First-principles data

Task: estimate the DFT (r2SCAN) result for MnFe3N4 (I-42m).
Answer: minimum Fe–N interatomic distance 1.89 Å and minimum Mn–N interatomic distance 1.92 Å

Q: What does DFT (r2SCAN) give for V₅Fe₄Co (P4/mmm)?
A: The reflectance at 450 nm is 53 %, the reflectance at 550 nm is 51 %, the reflectance at 633 nm is 50 % and the reflectance at 650 nm is 50 %.

Q: What does DFT (r2SCAN) give for SrRuPdAs2 (I-4m2)?
A: The volume is 20.3 Å³ per atom.

Q: What does hybrid DFT (HSE06) give for CsLi₂Sb (Pmmn)?
A: The calculated Eg is 1.45 eV.

Q: What does DFT (r2SCAN) give for La₂Cu₅Al₁₂ (R3̄m)?
A: The CIE 1976 lightness is 87, the CIELAB red-green coordinate a* is 0.00, the CIE 1976 b* coordinate is 3 and the C* value in CIELAB color space is 3.

Q: What does DFT (r2SCAN) give for YZr₂Ga₉ (P4/mmm)?
A: The N(EF) is 0.31 per eV per atom.

Task: estimate the r²SCAN+rVV10 result for CuPSe₄ (C2/c).
Answer: stiffness coefficient c44 7.3 GPa, stiffness coefficient c55 17.9 GPa, stiffness coefficient c66 2.9 GPa, stiffness coefficient c15 31.9 GPa, stiffness coefficient c25 -0.6 GPa and stiffness coefficient c35 6.4 GPa

Task: estimate the r²SCAN+rVV10 result for Y₆Ge₂SbSe₃ (C2/m).
Answer: Sb quadrupolar coupling constant CQ (absolute value) 27.4 MHz and max. NQR freq. (Sb) 8.08 MHz

Task: estimate the DFT (r2SCAN) result for Zr₂CoAl₃ (R3̄m).
Answer: volume 16.7 Å³ per atom

Task: estimate the DFT (r2SCAN) result for W₂CoPt (I4/mmm).
Answer: minimum Co–Pt interatomic distance 2.68 Å and W–W nearest-neighbor distance 2.68 Å

Q: What does r²SCAN+U give for Cs₃MnF₇ (P4/mbm)?
A: The number of 5p electrons per cesium atom in filled states is 6.0, the Cs 5p-band center vs. VBM (occupied states) is -5.58 eV, the number of 3d electrons per manganese atom in filled states is 4.6, the Mn 3d-band center vs. VBM (occupied states) is -4.55 eV, the number of 2p electrons per fluorine atom in filled states is 5.7 and the F 2p-band center vs. VBM (occupied states) is -2.76 eV.

Task: estimate the DFT (r2SCAN) result for YbAl₂S₄ (Cccm).
Answer: stiffness coefficient c44 14.9 GPa, stiffness coefficient c55 28.8 GPa and stiffness coefficient c66 31.2 GPa

Q: What does r²SCAN+rVV10 give for Ba3SnP4 (Pnma)?
A: The conduction-band effective mass along b is 0.32 m_0, the conduction-band effective mass along a is 0.76 m_0 and the electron effective mass along c is 3.8 m_0.

Q: What does DFT (r2SCAN) give for ScPt (Pnma)?
A: The interband ε2 at 0.5 eV is 58, the interband ε2 at 0.75 eV is 49, the interband ε2 at 1 eV is 40, the interband ε2 at 1.25 eV is 24, the interband ε2 at 1.5 eV is 18 and the interband ε2 at 2 eV is 15.

Task: estimate the r²SCAN+rVV10 shifted to the HSE06 gap result for K₂AsH (Cmcm).
Answer: index of refraction along a at a wavelength of 589 nm 2.51, refractive index nb at 589 nm 1.94 and c-axis refractive index at 589 nm 2.51

Task: estimate the DFT (r2SCAN) result for Hf₂FeAl₃ (R3̄m).
Answer: volume 16.5 Å³ per atom

Q: What does hybrid DFT (HSE06) give for KLiNpF₆ (P3̄1c)?
A: The calculated Eg is 4.21 eV.

Task: estimate the r²SCAN+U result for CsPb₂NpCl₈ (P1̄).
Answer: minimum Pb–Cl interatomic distance 2.69 Å, minimum Np–Cl interatomic distance 2.75 Å and minimum Cs–Cl interatomic distance 3.37 Å

Q: What does DFT (r2SCAN) give for Sc₂RhSi (Amm2)?
A: The Rh-site Vzz is 9.43 ×10²¹ V/m², the asymmetry parameter of the electric field gradient at Rh is 0.01, the Si-site Vzz is 4.06 ×10²¹ V/m² and the asymmetry parameter of the electric field gradient at Si is 0.03.

Q: What does DFT (r2SCAN) give for Ti₈RhCu₃ (P4/mmm)?
A: The minimum Ti–Rh interatomic distance is 2.66 Å and the minimum Ti–Cu interatomic distance is 2.68 Å.

Q: What does r²SCAN+rVV10 give for Rb3ErSc2S6 (C2/m)?
A: The average Bader charge of Rb is 0.79 e, the average Bader charge of Er is 1.97 e, the average Bader charge of Sc is 1.90 e and the average Bader charge of S is -1.36 e.

Task: estimate the r²SCAN+rVV10 result for RbCe₂CuTe₄ (Cmcm).
Answer: volume 34.2 Å³ per atom

Q: What does DFT (r2SCAN) give for LaNi₂GaP (P4/nmm)?
A: The mean La Bader volume is 19.7 Å³, the mean Ni Bader volume is 13.6 Å³, the mean Ga Bader volume is 16.0 Å³ and the mean P Bader volume is 17.6 Å³.

Task: estimate the r²SCAN+rVV10 result for C₂₈H₄₆Ni (P1̄).
Answer: local magnetic moment on Ni 1.23 μ_B

Task: estimate the DFT (r2SCAN) result for U₂Rh₂In (P4/mbm).
Answer: minimum U–Rh interatomic distance 2.77 Å and minimum Rh–In interatomic distance 2.95 Å

Q: What does DFT (r2SCAN) give for SrCa(O2)2 (C2)?
A: The stiffness coefficient c46 is 1.2 GPa.

Q: What does DFT (r2SCAN) give for FeRh₄Zn₂Si (P4/mmm)?
A: The σ_abs/V for a small spherical nanoparticle in water at λ = 400–700 nm is 11 μm²/μm³ and the σ_abs/V for a small spherical nanoparticle in water at λ = 700–1350 nm is 4.7 μm²/μm³.

Task: estimate the DFT (r2SCAN) result for cubic perovskite SrSiO₃.
Answer: average Bader charge of Sr 1.60 e, average Bader charge of Si 3.32 e and average Bader charge of O -1.64 e

Q: What does r²SCAN+rVV10 shifted to the HSE06 gap give for Tl₂CaSnCl₆ (R3)?
A: The long-wavelength limit of the optical refractive index n∞ is 1.95, the optical permittivity ε_opt is 3.80, the refractive index n (λ = 589 nm) is 2.01, the long-wavelength refractive-index anisotropy is 0.041, the Δn at 589 nm is 0.043 and the Abbe number is 21.

Q: What does DFT (r2SCAN) give for BaPd₂Ga₃ (Cmcm)?
A: The plasma frequency is 3.50 eV, the root-mean-square Fermi velocity is 4.60 ×10⁵ m/s, the figure of merit ρ0λ is 20.0 ×10⁻¹⁶ Ω m², the smallest principal plasma frequency is 3.39 eV, the highest plasma frequency ωp in any direction is 3.59 eV and the resistivity–mean free path product along the best axis is 15.5 ×10⁻¹⁶ Ω m².

Q: What does DFT (r2SCAN) give for HfZr₂Ni₃PdAs₄ (Pm)?
A: The mean Hf Bader volume is 13.6 Å³, the mean Zr Bader volume is 13.8 Å³, the mean Ni Bader volume is 13.1 Å³, the mean Pd Bader volume is 19.0 Å³ and the mean As Bader volume is 20.9 Å³.

Task: estimate the r²SCAN+U result for CuNiFeF₆ (P4₂nm).
Answer: electron effective mass m* 6.70 m_0